The band of the Si-O stretch of OH bonded to Si (mixed with the bend of OH bonded to Si; motion of the slab's own bonds; the lower in wavenumber of 2 such; one mode per cell) at the reacting site after the step O-SiMe3* + AlMe3 → O-AlMe2* + SiMe4 (earlier: SiMe3(NMe2) binds at O-H and loses NMe2 as HNMe2) on α-cristobalite SiO2(101) with 4.9 single silanols per nm² (1.6 nm² cell) was studied in PBEsol (remark: the product may have lower forms), where its mean length of the stretching bonds equals 1.652 Å.